First-principles data

| formula | space group | system | functional | remark | result |
|---|---|---|---|---|---|
| monoclinic hafnium oxide | No. 14 | N–In defect pair (NO–InHf), charge +4, at a 3-fold site of O, C1 symmetry, local vibrational mode: the 3rd highest of 3 | PBEsol at r2SCAN's lattice | its lab check passed, but had no case like this; the structure may be metastable in r2SCAN | harmonic frequency ω 867 cm⁻¹ |
| CuAu-I ordered InGaAs2 | P-4m2 | C on As's site next to C on As's site, In and Ga in alternate (001) planes (the real alloy is mostly random), charge +2 | r2SCAN | such values missed their lab check, which had only other elements; one k-point can split like atoms by about 0.3 eV | initial-state ΔBE(Ga 2p) vs. defect-free crystal (single atom at r = 5.7 Å from defect center) 0.82 eV |
| (0001) face of beta-Si₃N₄ bearing 6.0 NH₂ and 6.0 NH species per square nanometre | - | F atom (in F5H5HfN3W; bonded to W; accepting an H bond from N; one of 3 alike) of the adsorbed product of the step Hf-N-H* + WF6 → Hf-N-WF5* + HF (earlier: HfCl4 binds at N-H and loses Cl as HCl, then NH3 replaces the grafted group's Cl with NH2, releasing HCl (three times)), surface coverage 0.67 nm⁻² | HSE06 ΔSCF on r2SCAN+rVV10 geometries | its lab check passed, but had no case like this; the product may have lower forms | F 1s BE (vs. E_vac of the adsorbate-free surface, one-point calibration to experiment) 688.99 eV |
| gaseous LaF2 | - | name: lanthanum difluoride | ωB97X-D3(BJ) | - | centre-to-ligand La–F distance 2.123 Å; angle F-La-F 112 degrees |
| gaseous Zn(OH)(Me-amd) | - | name: (N,N'-dimethylacetamidinato)(hydroxo)zinc | ωB97M-V//ωB97X-D3(BJ) | - | energy change on structural relaxation of the cation after vertical ionization -0.16 eV |
| rhodium aluminide | No. 221 | unsupported Ø 1.83 nm nanowire with [110] axial orientation, made, 84 atoms per unit cell, composition Al₄₂Rh₄₂ | r2SCAN | this method missed its lab check on elements' work functions | work function Φ 4.17 eV |
| amorphous SiO2 with 4.1 Si-CH3 per nm² | - | reaction BuSH → SBu* + H* (by S-H scission, opening one of the surface's Si-O bonds; BuSH = butanethiol), 1.45 nm² cell | optB88-vdW//r2SCAN+rVV10 | r2SCAN+rVV10 missed its lab check on barriers; may include the release of crowding strain; one patch of a glass that a learned potential made; the slab may have a lower form | activation barrier relative to the adsorbed state 1.29 eV; energy of the transition state with respect to the separated reactants 0.49 eV |
| aqueous equilibrium [WO2(O2)(OH)]⁻ + H2O2 ⇌ [WO(O2)2(OH)(H2O)]⁻ | - | ligand, in any protonation state: peroxide | DLPNO-CCSD(T)/CBS//B3LYP-D4 plus ωB97M-V/SMD solvation with no outer waters | not checked against measurements, and ωB97M-V/SMD's mean absolute error on binding constants is 8.1 log units | log K at 25 °C 5.2 |
| (0001) face of ruthenium with 25% of its hcp hollows filled by oxygen in a 2×2 superstructure | - | surface Ru atom (bonded to 9 Ru, and to Cl of the adsorbate; 1.2 Å below the adsorbate-free surface's top heavy atom; one of 5 alike) beside reacted TiCl4 (split into Cl3Ti (on O and Ru) and Cl (on Ru)), surface coverage 0.99 nm⁻² | r2SCAN on r2SCAN+rVV10 geometries | other products may be lower | ground-state Bader charge of Ru 0.12 e; Bader charge on Ru in the core-hole state, including the charge of the hole -0.18 e; range (max − min) of Ru 3d5/2 shifts over like atoms in the initial-state approximation 0.24 eV |
| outward diffusion of F at the Si-terminated TaSi2(10-12) surface | - | 1.0 F atoms/nm², from its most stable site 2.15 to 4.3 Å deep to that up to 2.15 Å deep | BEEF-vdW + harmonic transition-state theory on rescaled rev-vdW-DF2 geometries and vibrations | not checked against measurements; a host atom moved far off its site; the saddle leads to a state with a displaced host atom | log₁₀[k(200 °C)/s⁻¹] 5.3; log₁₀[k(300 °C)/s⁻¹] 6.6; log₁₀[k(400 °C)/s⁻¹] 7.5 |
| amorphous Al₂O₃ with 7.2 OH/nm² | - | reaction O-[C4H12NSi]* + AlMe3 → O-AlMe2* + [C4H12NSi]Me (AlMe3 = trimethylaluminium) at a full inhibitor layer of bis(dimethylamino)dimethylsilane (bound by SiMe2(NMe2)2 + H* → SiC4H12N* + C2H7N; 1.8 per nm²), supercell area of 1.11 nm² | ωB97M-V//r2SCAN+rVV10 | not checked against measurements; one patch of a glass that a learned potential made; the slab has a lower form | E(adsorbed products) − E(separated reactants) -0.69 eV; overall reaction energy, separated reactants to separated products 0.00 eV |
| gas-phase reaction AlMe(NH2)2 → AlMe(NH2) + NH2 | - | - | a collision-limit estimate on ωB97M(2)//PBE0-D3(BJ) | not checked against measurements | log10 k∞ (s⁻¹), upper bound, 200 °C -31.6; log10 k∞ (s⁻¹), upper bound, 300 °C -22.9; log10 k∞ (s⁻¹), upper bound, 400 °C -16.8 |
| amorphous In-Zn-O with In:Zn = 1:1 | - | In atom (with a share of the trapped electrons; neighbours O at 2.25, 2.26, 2.31, 2.33 and 2.50 Å; nearest metal Zn at 3.04 Å; 2.6 Å from the defect) at interstitial H (charge -1; as a hydroxyl; nearest metals In at 2.6 Å, Zn at 2.6 Å, In at 2.6 Å, Zn at 2.7 Å and In at 2.9 Å) | r2SCAN ΔSCF | not checked against measurements; a learned potential made the glass; it may ionize in a larger cell; metals trap two of the electrons, and in HSE06 such forms are almost never as stable as charge +1; without the cell's charged background, about 0.2 eV higher per unit of positive charge | In 3d core-level shift (CLS) from the mean In binding energy in the pristine film -0.31 eV |
| magnesium oxide | - | Bi incorporated on the Mg sublattice (BiMg), net charge +1 per defect, number density 1 x 10^20/cm^3, scattering by free charge carriers excluded | HSE06 (partly with r2SCAN force constants) + T-matrix and Boltzmann transport | the same calculation in r2SCAN missed its lab check on dopants that give free carriers; the defect's scattering is probably a little low | mean phonon scattering rate at 2 THz due solely to defect-induced IFC changes 0.19 ns⁻¹; mean phonon scattering rate at 3 THz due solely to defect-induced IFC changes 1.4 ns⁻¹; mean phonon scattering rate at 4 THz due solely to defect-induced IFC changes 6.7 ns⁻¹; mean phonon scattering rate at 6 THz due solely to defect-induced IFC changes 81 ns⁻¹; mean phonon scattering rate at 8 THz due solely to defect-induced IFC changes 170 ns⁻¹; mean phonon scattering rate at 12 THz due solely to defect-induced IFC changes 220 ns⁻¹ |
| SiClF₂ on (010)-oriented NiSi with a mixed Ni/Si terminating layer (crystal axes chosen so that b < a < c) | - | - | optB88-vdW//rev-vdW-DF2 | the same calculation in rev-vdW-DF2 missed its lab check | formation energy relative to HF(g), SiH₄(g), HCl(g) and H₂(g) -4.34 eV |
| Mo adatom on a pseudomorphic monolayer of Ag on Mo(110) | - | - | r2SCAN+rVV10 | the clean slab's structure differs between functionals; the added element's arrangement is assumed | distance to the closest Ag atom at the transition state for the easiest surface hop 2.75 Å; saddle-point height over the outermost atom of the clean surface, lowest-energy hopping path 2.27 Å; Bader charge at the saddle point for the most favorable hop 0.36 e; abs(μ_spin) on the adatom (Hirshfeld, easiest-hop saddle) 4.60 μB |